Compound, Symmetry, Theory, Result
ScYO₂S, P4mm, r2SCAN shifted to the HSE06 gap, refractive index perpendicular to the c axis at 589 nm 2.16; refractive index for 589 nm light polarised parallel to the c-axis 2.17
Co₂SeO₃Cl₂, P2₁/m, r2SCAN+U+rVV10 shifted to the HSE06 gap, RI at 589 nm (9° from the c axis) 1.95; real part of the refractive index for E ∥ b at 589 nm 1.96; refractive index at 589 nm nearly normal to the bc plane 2.06
Nb₁₂Li₁₁O₃₆, P1, r2SCAN shifted to the HSE06 gap, "n(589 nm) at 41° from the b axis 2.16; n (λ = 589 nm, E at 5° to a) 2.23; RI at 589 nm (34° from the c axis) 2.27"
Ca₂BaGe₃O₉, P1̄, r2SCAN shifted to the HSE06 gap, "n(589 nm) at 26° from the b axis 1.76; RI at 589 nm (8° from the c axis) 1.77; n (λ = 589 nm, E at 20° to a) 1.79"
CuLiI₂, I4̄2d, r2SCAN+rVV10 shifted to the HSE06 gap, refractive index perpendicular to the c axis at 589 nm 2.08; refractive index for 589 nm light polarised parallel to the c-axis 2.09
Mn₂CaP₂, I4/mmm, r2SCAN shifted to the HSE06 gap, refractive index perpendicular to the c axis at 589 nm 3.86; refractive index for 589 nm light polarised parallel to the c-axis 4.02
Ta₂Zn₂CuO₈, C2/c, r2SCAN shifted to the HSE06 gap, "n (λ = 589 nm, E at 28° to a) 2.03; real part of the refractive index for E ∥ b at 589 nm 2.03; RI at 589 nm (30° from the c axis) 2.10"
CuLi₂P₄O₁₂, P1̄, r2SCAN shifted to the HSE06 gap, "n (λ = 589 nm, E at 52° to a) 1.54; RI at 589 nm (47° from the c axis) 1.59; n (λ = 589 nm, E at 38° to a) 1.64"
VSrF₇, P2₁/m, r2SCAN shifted to the HSE06 gap, "n (λ = 589 nm, E at 15° to a) 1.76; real part of the refractive index for E ∥ b at 589 nm 1.76; RI at 589 nm (10° from the c axis) 1.77"
CuCdCl₄·4H₂O, P1̄, r2SCAN+rVV10 shifted to the HSE06 gap, n(589 nm) at 51° from the b axis 1.67; n(589 nm) at 43° from the b axis 1.68; RI at 589 nm (46° from the c axis) 1.81
KTlWF6, P-31c, r2SCAN+U shifted to the HSE06 gap, refractive index perpendicular to the c axis at 589 nm 1.63; refractive index for 589 nm light polarised parallel to the c-axis 1.62
BaAsS₂, P2₁/c, r2SCAN+rVV10 shifted to the HSE06 gap, RI at 589 nm (9° from the c axis) 2.78; refractive index at 589 nm nearly normal to the bc plane 2.96; real part of the refractive index for E ∥ b at 589 nm 2.96
GaBaRbF₆, P3̄1c, r2SCAN shifted to the HSE06 gap, refractive index perpendicular to the c axis at 589 nm 1.47; refractive index for 589 nm light polarised parallel to the c-axis 1.44
LaBaCl₅, C2/c, r2SCAN+rVV10 shifted to the HSE06 gap, "RI at 589 nm (42° from the c axis) 1.84; real part of the refractive index for E ∥ b at 589 nm 1.88; n (λ = 589 nm, E at 45° to a) 1.88"
Tc₂TlLiO₈, C2/m, r2SCAN shifted to the HSE06 gap, "n (λ = 589 nm, E at 13° to a) 2.08; RI at 589 nm (19° from the c axis) 2.13; real part of the refractive index for E ∥ b at 589 nm 2.16"
CoMgSr₃O₆, C2/c, r2SCAN+U shifted to the HSE06 gap, "RI at 589 nm (26° from the c axis) 2.15; real part of the refractive index for E ∥ b at 589 nm 2.17; n (λ = 589 nm, E at 30° to a) 2.24"
PdY₂BaO₅, P4/mbm, r2SCAN shifted to the HSE06 gap, refractive index perpendicular to the c axis at 589 nm 2.16; refractive index for 589 nm light polarised parallel to the c-axis 2.25
BeRbP, Pnma, r2SCAN+rVV10 shifted to the HSE06 gap, refractive index for 589 nm light polarised parallel to the a-axis 2.30; real part of the refractive index for E ∥ b at 589 nm 2.78; refractive index for 589 nm light polarised parallel to the c-axis 2.48
ScLiP₂S₆, P3̄1c, r2SCAN+rVV10 shifted to the HSE06 gap, refractive index perpendicular to the c axis at 589 nm 2.61; refractive index for 589 nm light polarised parallel to the c-axis 2.32
orthorhombic TiDy₂O₅, -, r2SCAN shifted to the HSE06 gap, refractive index for 589 nm light polarised parallel to the a-axis 2.01; real part of the refractive index for E ∥ b at 589 nm 2.00; refractive index for 589 nm light polarised parallel to the c-axis 2.02
Fe2(HPO3)F2, Pnma, r2SCAN+U shifted to the HSE06 gap, refractive index for 589 nm light polarised parallel to the a-axis 1.68; real part of the refractive index for E ∥ b at 589 nm 1.70; refractive index for 589 nm light polarised parallel to the c-axis 1.67
Ti₂In₃FeO₁₀, P2₁, r2SCAN+U shifted to the HSE06 gap, refractive index at 589 nm normal to the ab plane 2.22; real part of the refractive index for E ∥ b at 589 nm 2.26; refractive index for 589 nm light polarised parallel to the a-axis 2.36
C14H20O5, P21, r2SCAN+rVV10 shifted to the HSE06 gap, refractive index at 589 nm normal to the ab plane 1.63; real part of the refractive index for E ∥ b at 589 nm 1.70; refractive index for 589 nm light polarised parallel to the a-axis 1.74
Ag2CuPdBr6, P1, r2SCAN+rVV10 shifted to the HSE06 gap, n(589 nm) at 23° from the b axis 2.01; RI at 589 nm (41° from the c axis) 2.65; RI at 589 nm (49° from the c axis) 3.69
C₁₄H₁₀ClNO₃S, P1̄, r2SCAN+rVV10 shifted to the HSE06 gap, "n (λ = 589 nm, E at 53° to a) 1.71; n(589 nm) at 32° from the b axis 1.88; RI at 589 nm (19° from the c axis) 1.96"
RhAgBaF₆, P312, r2SCAN shifted to the HSE06 gap, refractive index perpendicular to the c axis at 589 nm 1.60; refractive index for 589 nm light polarised parallel to the c-axis 1.58
double perovskite UZnSr₂O₆, -, r2SCAN shifted to the HSE06 gap with spin–orbit coupling, "RI at 589 nm (13° from the c axis) 2.04; real part of the refractive index for E ∥ b at 589 nm 2.04; n (λ = 589 nm, E at 23° to a) 2.05"
TlRuCl6, R-3m, r2SCAN+rVV10 shifted to the HSE06 gap, refractive index perpendicular to the c axis at 589 nm 3.17; refractive index for 589 nm light polarised parallel to the c-axis 2.95
CaMgTe2, Pmmn, r2SCAN+rVV10 shifted to the HSE06 gap, refractive index for 589 nm light polarised parallel to the a-axis 2.81; real part of the refractive index for E ∥ b at 589 nm 2.84; refractive index for 589 nm light polarised parallel to the c-axis 2.83
PuCuTlS₃, Cmcm, r2SCAN shifted to the HSE06 gap, refractive index for 589 nm light polarised parallel to the a-axis 3.75; real part of the refractive index for E ∥ b at 589 nm 2.75; refractive index for 589 nm light polarised parallel to the c-axis 4.27
Tl₂RbHCl₄, Fmm2, r2SCAN+rVV10 shifted to the HSE06 gap, refractive index for 589 nm light polarised parallel to the a-axis 1.97; real part of the refractive index for E ∥ b at 589 nm 1.77; refractive index for 589 nm light polarised parallel to the c-axis 1.89
C₂₆H₂₂N₄O₁₀Zn₂, P1̄, r2SCAN+rVV10 shifted to the HSE06 gap, "n(589 nm) at 39° from the b axis 1.61; RI at 589 nm (32° from the c axis) 1.85; n (λ = 589 nm, E at 56° to a) 1.91"